DFT results

formula & space group & case & theory & remark & electron band mass [m₀] \\
\hline
CdI2-type silicon disulfide & - & at p = 8 GPa & r²SCAN & - & 0.33 \\
orthorhombic ordered Mg$_{0.5}$Zn$_{0.5}$O & Pmmn, #59 & - & GGA-PBEsol & - & 0.27 \\
cubic CaSiO3 perovskite & Pm-3m & -1.5% biaxial strain in the (001) plane & DFT-LDA & - & 0.41 \\
monoclinic C$_{16}$H$_6$S$_6$ & C2/c, #15 & at p = 6 GPa & rVV10 & - & 1.83 \\
S & C2/c & at 2 GPa & HSE06+D3 & - & 0.69 \\
rhombohedral silver cyanide & R3m, #160 & biaxial ε$_∥$ = +0.5%, (11$\bar{2}$0) plane & DFT-LDA & doubtful: it relaxed to a cell whose proportions differ from the given one's by over 8% & 0.49 \\
triclinic Li$_2$AgTaSeS$_3$ & P1, #1 & - & GGA-PBEsol & doubtful: the gap is so narrow that the bands may be inverted & 3.07 \\
orthorhombic Mg$_2$NiO$_4$ & Cmmm, #65 & - & DFT-LDA & doubtful & 1.07 \\